Computed values

Boltzmann equation in r2SCAN predicts that BaCrTeO6 (space group C2) (remark: without scattering by spins) has a ratio of the best direction's lattice thermal conductivity to the worst's at 300 K by the Boltzmann equation in r2SCAN of 1.80, a lattice thermal conductivity in r2SCAN at 300 K in the worst direction of 2.22 W/(m K) and a mean lattice thermal conductivity at 300 K by the Boltzmann equation in r2SCAN of 3.35 W/(m K).
Boltzmann equation in r2SCAN predicts that tetragonal ordered CuIn0.5Ga0.5Te2 (space group #82) has a ratio of the best direction's lattice thermal conductivity to the worst's at 300 K by the Boltzmann equation in r2SCAN of 1.03, a lattice thermal conductivity in its worst direction at 300 K by the Boltzmann equation in r2SCAN of 7.68 W/(m K), a mean width of the phonons, as a share of their frequency, in r2SCAN at 300 K of 1.2 % and a mean lattice thermal conductivity at 300 K by the Boltzmann equation in r2SCAN of 7.85 W/(m K).
Boltzmann equation in r2SCAN gives triclinic CuF6Ge (space group #2) (remark: without scattering by spins) a ratio of the best direction's lattice thermal conductivity to the worst's at 300 K by the Boltzmann equation in r2SCAN of 2.06, a lattice thermal conductivity in its worst direction at 300 K by the Boltzmann equation in r2SCAN of 3.30 W/(m K) and a mean lattice thermal conductivity in r2SCAN at 300 K of 5.13 W/(m K).
Boltzmann equation in r2SCAN+rVV10 predicts that monoclinic Ba3P4Zn2 (space group #12) (remark: without scattering by electrons) has a ratio of the best direction's lattice thermal conductivity to the worst's at 300 K by the Boltzmann equation in r2SCAN of 1.41, a lattice thermal conductivity in its worst direction at 300 K by the Boltzmann equation in r2SCAN of 1.95 W/(m K) and a mean lattice thermal conductivity at 300 K by the Boltzmann equation in r2SCAN of 2.34 W/(m K).
Boltzmann equation in r2SCAN gives Mg3MnTe4 (space group P-4m2) (remark: without scattering by spins) a ratio of the best direction's lattice thermal conductivity to the worst's at 300 K by the Boltzmann equation in r2SCAN of 1.02, a lattice thermal conductivity in its worst direction at 300 K by the Boltzmann equation in r2SCAN of 12.02 W/(m K) and a mean lattice thermal conductivity in r2SCAN at 300 K of 12.18 W/(m K).
Boltzmann equation in r2SCAN gives monoclinic CdMg5S6 (space group #12) a ratio of the best direction's lattice thermal conductivity to the worst's at 300 K by the Boltzmann equation in r2SCAN of 1.15, a lattice thermal conductivity in its worst direction at 300 K by the Boltzmann equation in r2SCAN of 4.17 W/(m K), a mean width of the phonons, as a share of their frequency, at 300 K by the Boltzmann equation in r2SCAN of 2.39 % and a mean lattice thermal conductivity in r2SCAN at 300 K of 4.43 W/(m K).
Boltzmann equation in r2SCAN+rVV10 predicts that Ag2ZnGeTe4 (space group I-4) has a ratio of the best direction's lattice thermal conductivity to the worst's at 300 K by the Boltzmann equation in r2SCAN of 1.05, a lattice thermal conductivity in its worst direction at 300 K by the Boltzmann equation in r2SCAN of 1.15 W/(m K), a mean width of the phonons, as a share of their frequency, in r2SCAN with dispersion forces at 300 K of 4.0 % and a mean lattice thermal conductivity at 300 K by the Boltzmann equation in r2SCAN of 1.19 W/(m K).
Boltzmann equation in r2SCAN+rVV10 gives tetragonal Al2Te4Zn (space group #82) a ratio of the best direction's lattice thermal conductivity to the worst's at 300 K by the Boltzmann equation in r2SCAN of 1.07, a lattice thermal conductivity in its worst direction at 300 K by the Boltzmann equation in r2SCAN of 6.11 W/(m K), a mean width of the phonons, as a share of their frequency, in r2SCAN with dispersion forces at 300 K of 0.7 % and a mean lattice thermal conductivity at 300 K by the Boltzmann equation in r2SCAN of 6.25 W/(m K).